TiRu (space group #221), Ag diffusion via vacancies, on Ru's site, paired with a vacancy of Ru by r2SCAN → Bader charge of Ag in the lowest-energy configuration -1.00 e, magnetic moment of the silver atom in the minimum-energy configuration 0 Bohr magnetons, ground-state relaxation volume 0.5 Å^3, d<sub>min</sub>(Ag-Ti) in the lowest-energy configuration 2.69 angstrom, d<sub>min</sub>(Ag-Ru) in the lowest-energy configuration 3.04 angstrom
zinc-blende GaAs (space group F-43m), Ag on Ga's site, net spin 2 μB at charge 0 and 1 μB at charge -1 by HSE06 + one-dimensional multiphonon theory (remark: from an extrapolated curve; other routes probably dominate; such values missed their lab check badly, and real capture can be far faster) → direct NMP hole capture cross section, 300 K, charge state -1 1.9e-15 cm², direct NMP hole capture cross section, 150 K, charge state -1 3.3e-16 cm², direct NMP hole capture cross section, 450 K, charge state -1 4.9e-15 cm², nonradiative hole capture coefficient at 300 K, direct multiphonon emission, for a centre initially in charge state -1 2.9e-08 cm³/s, activation energy of the hole capture cross section near 300 K for charge state -1 0.07 eV
gaseous La(NEtMe)2(OH), name: bis(ethylmethylamido)(hydroxo)lanthanum by B2GP-PLYP-D3(BJ)//ωB97X-D3(BJ) (remark: not checked against measurements) → vertical ionization energy 7.11 eV, adiabatic ionization potential 6.40 eV, electron affinity (vertical) 0.23 eV, AEA 0.37 eV, negative-ion vertical detachment energy 0.54 eV
zinc-blende Si<sub>0.5</sub>Ge<sub>0.5</sub>, v<sub>Ge</sub>-v<sub>Si</sub> complex, an ordered alloy, charge +1, spin 1/2, about Cs symmetry, nucleus: Si with 4 Ge at 2.40 Å, 11.8 Å from the atom with the most spin by PBEsol on HSE06 geometries (remark: rough, as it's sensitive to the k-mesh; the isotropic part lacks core polarization) → isotropic hyperfine constant a(²⁹Si) -12.6 MHz, ²⁹Si anisotropic hyperfine parameter b (with A∥ = a + 2b) -0.81 MHz
surface reaction SiCl<sub>4</sub>_ad → SiCl<sub>3</sub>_ad + Cl_ad on Si-terminated NiSi<sub>2</sub>(111) in the presence of 15.6 coadsorbed Ni per nm², 1.15 nm² cell by RPBE//rev-vdW-DF2 (remark: DFT didn't follow the whole path; the reactant is unbound in this method, so this means little) → E<sub>a</sub> from the adsorbed reactant 0.26 eV
(101)-twinned MnP-type NiSi with Ni replaced by W at the twin boundary, 0.99 solute atoms per nm² by PBEsol (remark: not checked against measurements; a lower structure may exist) → lowest segregation energy relative to the same kind of site in bulk NiSi (negative if bound) -0.29 eV
the reaction Ni(dmap)2* → Ni(CH3N(CH3)CH2C(CH3)O)(dmap)* + H* on Al/Ni-terminated NiAl(110) precovered with 1.8 dmap per nm², 1.64 nm² cell, dmap: 1-dimethylamino-2-propoxide by harmonic transition-state theory on RPBE//rev-vdW-DF2 (remark: the barrier may be too high, as the path starts above the reactants' lowest state; the layer rearranges into a higher form than its reference, and a lower one may exist; the search may have missed a lower arrangement of the layer; may be too fast, as any rise to the separated fragments isn't counted) → common logarithm of the reaction probability per surface collision from the gas phase at 300 °C, layer blocking not included -28.7
monoclinic HfO2 (space group P21/c), C on O's site next to a vacancy of O, on the O site with 4 Hf neighbours at a mean 2.20 Å and the O site with 3 Hf neighbours at a mean 2.08 Å, net spin 1 μB at charge +3 and 0 μB at charge +2, in a metastable form at charge +3 by HSE06 (remark: it has rearranged away from the named sites; one charge is never the lowest (negative U); the host also self-traps holes; such energies were too low in their lab check) → vertical PL energy, valence band hole captured by the defect at q = +2 0.99 eV, vertical photoionization energy for hole emission from charge state +3 3.06 eV
gallium(III) nitride (GaN), Al<sub>Ga</sub>-Si<sub>Ga</sub> complex, charge +1, atom: Si with 4 N at 1.78 to 1.79 Å, part of the defect by r2SCAN ΔSCF (remark: such values missed their lab check; the frozen core may make Si's shifts 10 to 20% too large) → Si 2p BE shift referenced to the silicon-on-gallium defect with charge +1 0.02 eV, initial-state contribution to the Si 2p core-level shift relative to substitutional Si on the Ga site in charge state +1 0.02 eV, final-state relaxation contribution to the Si 2p BE shift (reference: Si on the Ga sublattice at charge +1) 0.00 eV
non-crystalline In-Zn oxide of metal composition In:Zn = 1:1, Zn atom (bonded to 4 O; 3.94 Å from the defect) at an O vacancy (charge +2; the missing O was bonded to 1 In and 3 Zn; nearest metals In at 1.9 Å, Zn at 2.2 Å, Zn at 2.6 Å, Zn at 3.0 Å and Zn at 3.3 Å) by LAK on r2SCAN geometries (remark: such values missed their lab check; a learned potential made the glass; includes a lasting rearrangement of the glass; the sign means little, as η is near 1) → C_Q (e²qQ/h) of ⁶⁷Zn 18.2 MHz
amorphous InGaZnO_x (In/Ga/Zn molar ratio 1/3/6), random atom, defect-free by r2SCAN ΔSCF (remark: not checked against measurements; a learned potential made the glass) → O 1s core-level binding energy shift relative to the O average in the defect-free film, averaged over the 9 sites bonded to 1 Ga and 2 Zn -0.16 eV, O 1s core-level binding energy shift relative to the O average in the defect-free film, averaged over the 9 sites bonded to 1 Ga and 3 Zn 0.01 eV, O 1s core-level binding energy shift relative to the O average in the defect-free film, averaged over the 3 sites bonded to 1 In and 2 Ga 0.27 eV, average O 1s binding energy shift of the 6 O atoms coordinated by 1 In, 1 Ga and 1 Zn, with respect to the O average in the defect-free film -0.12 eV, average O 1s binding energy shift of the 7 O atoms coordinated by 1 In, 1 Ga and 2 Zn, with respect to the O average in the defect-free film -0.04 eV, O 1s core-level binding energy shift relative to the O average in the defect-free film, averaged over the 3 sites bonded to 1 In and 2 Zn -0.75 eV
HfSiO4 (space group I41/amd), N on O's site next to P on Si's site, charge +1, spin 1/2, about Cs symmetry by HSE06 → sum of Hf atomic spin populations -0.01 electrons, sum of N atomic spin populations 0.84 electrons, sum of O atomic spin populations 0.16 electrons, sum of P atomic spin populations 0.01 electrons, sum of Si atomic spin populations 0.00 electrons